Simulation summary

RPBE on rescaled r²SCAN geometries gives an additional N atom in a-Ru50Ta50 (in one cell, at the highest saddle of the easiest endless path, with nearby atoms Ta 2.01, Ru 2.02, Ta 2.03, Ta 2.31 Å away, without zero-point energy) (remark: not checked against measurements; a most stable site has a host atom moved to another place, and a lower one may have been missed; for H in metallic glasses such barriers are mostly above the measured ones; a learned potential made the glass) a diffusion activation energy ED of 1.79 eV.
GGA-PBEsol gives diffusion of the pair of substitutional Cl and a vacancy on N sites along the (11-21) twin boundary in WC-type TaN (remark: not checked against measurements; not relaxed in its magnetic state) an E_segr vs the same defect in bulk TaN (<0 = bound) of -4.02 eV.
PBEsol ΔSCF on r²SCAN+rVV10 geometries predicts that a Ti atom (bonded to 4 I, and to 3 O of the surface) of intact adsorbed TiI4 on bare alpha-Al2O3 (0001) (coverage 0.73 per nm²) (remark: not checked against measurements; partly dissociated, with a bond stretched by over 18%; at best metastable, as a reacted form is lower; less sure, as electrons probably drifted into a level that the hole pulls down; less sure for a transition metal in a compound) has a core-level Ti 2p3/2 binding-energy shift (relative to Ti bonded to 4 I in gaseous titanium tetraiodide) of -0.72 eV.
r²SCAN predicts that an In atom (with a share of the trapped electrons; neighbours O at 2.19, 2.27, 2.28 and 2.29 Å; nearest metal Zn at 2.55 Å; 2.57 Å from the defect) at interstitial H (charge -1; as a hydroxyl; nearest metals In at 2.6 Å, Zn at 2.7 Å, In at 2.7 Å, Zn at 2.9 Å and Zn at 2.9 Å) in indium zinc oxide (amorphous, 1 In per 3 Zn) (remark: such values missed their lab check, which had only other elements; a learned potential made the glass; it may ionize in a larger cell; metals trap two of the electrons, and in HSE06 such forms are almost never as stable as charge +1; includes a lasting rearrangement of the glass) has a quadrupole coupling constant C_Q of ¹¹⁵In of -299 MHz and an asymmetry parameter η of the electric field gradient tensor of 0.46.